Simulation summary

| Formula | Space group | System | Functional | Remark | Result |
|---|---|---|---|---|---|
| Ba2NiO6Se | #225 | - | PET-OMat-S (machine-learned potential) | not the ground state | volume 13.1 A^3/atom |
| O5Rb2SSe | #1 | - | PBEsol | - | E_f -1.46 eV/atom |
| ordered Mg0.4Zn0.6O | #44 | - | MACE-MPA-0 (machine-learned potential) | - | G_VRH 44.55 GPa; Young's modulus (Voigt–Reuss–Hill average) 119.5 GPa; Poisson's ratio (Hill) 0.341; polycrystalline P-wave velocity 6.493 km s⁻¹; transverse elastic wave velocity in the polycrystal 3.192 km s⁻¹; Debye temperature from elastic wave velocities 461.9 K |
| Cr3Si-type Mo3Sn | - | ε_biax = +0.8% in the (110) plane | r2SCAN | without LO-TO splitting | highest-frequency Γ mode without LO–TO splitting 240 cm-1 |
| La5O9Y | #157 | - | r2SCAN+D3(BJ) | - | electron effective mass 1.25 mₑ |
| CdSTe2Zn2 | #119 | -1.5% [001] uniaxial strain | r2SCAN | - | volume 27.2 A^3/atom |
| AlPSiS | P3m1 | - | HSE06+D3(BJ) | - | computed band-gap energy 1.37 eV |
| Br6In2KSc | #146 | - | PET-OMat-S (machine-learned potential) | - | volume 37.8 A^3/atom |
| FeSi-type RuSi | - | -1% [110] uniaxial strain | PET-MAD-S 1.6 (machine-learned potential) | without LO-TO splitting | highest-frequency Γ mode without LO–TO splitting 409 cm-1 |
| YHfB4 | Immm | - | mBEEF | - | E_f -0.75 eV/atom |
| La4Ga2Si3Ge3 | C2 | - | SevenNet-0 (machine-learned potential) | doubtful: it relaxed to a cell whose proportions differ from the given one's by over 8% | volume 23.1 A^3/atom |
| layered antiperovskite Br3Li7O2 | #139 | - | LDA | doubtful: it includes the strain energy of another functional's geometry | E_f -1.96 eV/atom |
| ZnLaPt | P4/nmm | - | MACE-MPA-0 (machine-learned potential) | - | E_f -0.87 eV/atom |
| BLiPt2 | #164 | - | r2SCAN | - | lowest Γ-point phonon frequency excluding acoustic modes (imaginary reported as negative) 79.01 cm-1 |
| AlAs2B4P3 | #160 | at 6 gigapascals | GFN1-xTB (tight binding) | without LO-TO splitting | highest-frequency Γ mode without LO–TO splitting 753 cm-1 |
| Ge2LaOs2Si4Y | #38 | - | r2SCAN | - | lowest Γ-point phonon frequency excluding acoustic modes (imaginary reported as negative) 89.92 cm-1 |
| LiNaSe | #129 | - | PBEsol+SOC | - | directionally averaged hole effective mass (harmonic mean) 0.549 mₑ |
| NiPt5Cu4Ga2 | C2/m | - | MACE-MPA-0 (machine-learned potential) | - | bulk modulus K 179 GPa |
| CsKSb2SSe3 | P1 | -2.25% biaxial strain in the (001) plane | r2SCAN | - | total (electronic + ionic) dielectric constant 17.2 |
| Nb2WZn | #123 | - | r2SCAN | - | a-axis length 3.285 Å; c lattice constant 6.102 Å; D_calc 10.97 g/cm^3; mean NN distance 2.778 Å; average nearest-neighbor distance around Nb (CN = 14) 2.963 Å |
| Pd2Zr | #139 | with the lattice vectors of TiPd2 | N12 | - | computed band-gap energy 0.00 eV |
| B2Mn2Rh | #65 | - | HSE12s | doubtful | volume 11.2 A^3/atom |
| ordered LiCl0.5Br0.5 | #115 | at 0.5 gigapascals | BLYP+D3 | - | computed band-gap energy 5.65 eV |
| BiFe2O8Sb | #71 | - | r2SCAN | without LO-TO splitting | highest-frequency Γ mode without LO–TO splitting 704 cm-1 |
| CdPbSSe | #12 | - | PBEsol | - | volume 23.9 A^3/atom |
| montroydite (HgO) | - | +1.12% [100]/[001] shear strain | vdW-DF-cx | doubtful: it relaxed to a cell whose proportions differ from the given one's by over 8% | computed minimum direct band gap 0.838 eV |
| CTiV | #109 | - | optB86b-vdW | - | E_f -0.57 eV/atom |
| LaPPt | #109 | - | r2SCAN | doubtful: two programs disagree under PBEsol | (ρλ)_c 60.21 10⁻¹⁶ Ω m² |
| InNaO2 | #160 | - | PBEsol | - | volume 12.8 A^3/atom |
| MoNb2Ru | #225 | - | PET-OMAD-S (machine-learned potential) | - | bulk modulus K 224 GPa |
| BrCl4ITl2Zr | #8 | - | PBEsol | - | volume 30.6 A^3/atom |
| C3Ta2Zr | #129 | - | HSE06 | - | density of states N(E) averaged over approximately EF ± 0.4 eV 0.227 states/eV per atom |